| Formula | Space group | Case | Method | avg. 1NN shell distance (Se site) [Å] |
|---|---|---|---|---|
| Ag2 Hg1 Se1 Si1 Te3 | Cm, no. 8 | - | HSE06 | 2.257 |
| Be1 Cd2 Mg1 Se4 | Pm, no. 6 | - | r2SCAN | 2.498 |
| ordered Ba₀.₅Sr₀.₅ScSe₃ | Cm, no. 8 | - | r2SCAN | 2.836 |
| Ag4SiGeSe6 | Cm | - | r2SCAN | 2.470 |
| C1 Se2 | C2/c, no. 15 | - | r2SCAN+D3(BJ) | 1.692 |
| Ge2 Sb1 Sc1 Se5 | Cm, no. 8 | - | HSE06 | 2.848 |
| Nb1 Sc1 Se4 | C2/m, no. 12 | - | r2SCAN | 2.626 |
| C2 Na1 Se2 | C2/m, no. 12 | - | PBEsol | 1.807 |
| Li1 Se8 | C2/m, no. 12 | - | rVV10 | 2.235 |
| La1 Nb1 Se4 | P2/c, no. 13 | - | r2SCAN | 2.548 |
| Ga2 Se3 | Cc, no. 9 | on the lattice of Ga2S3 | r2SCAN | 2.375 |
| HAlSe2 | Cm | - | PBEsol | 1.824 |
| Se | C2/m, no. 12 | - | r2SCAN+D3(BJ) | 2.159 |
| Ag2SiSe3 | C2/c | - | HSE06 | 2.449 |
| Ac1 In1 Se2 | P2₁/m, no. 11 | - | r2SCAN | 3.125 |
| Ra1 Se2 | C2/c, no. 15 | - | r2SCAN | 2.415 |